Calculated properties

Within DFT (PBEsol), LiTiIrSn (F-43m) is found to have a median energy of optical transitions of 2.956 eV.
Within sX-LDA, orthorhombic In5Sb3S3 (No. 25) is found to have a median energy of optical transitions of 3.671 eV.
monoclinic Al2TaNbO8 (No. 3) was studied in r2SCAN meta-GGA, where its median energy of optical transitions equals 8.892 eV.
tetragonal Rb5CuO2Te (No. 123) was studied in r2SCAN meta-GGA, where its median energy of optical transitions equals 5.787 eV.
orthorhombic SrZrO3 (No. 62) was studied in rSCAN, where its median energy of optical transitions equals 8.891 eV.
Within r²SCAN+rVV10, monoclinic Cd2Zn2Hg2S3Se3 (No. 8) is found to have a median energy of optical transitions of 5.147 eV.
Within HSE06 hybrid DFT, triclinic Ga2Al3InN6 (No. 1) is found to have a median energy of optical transitions of 9.071 eV.
Within rev-vdW-DF2, Pb2MoO5 (I4mm) is found to have a median energy of optical transitions of 5.674 eV.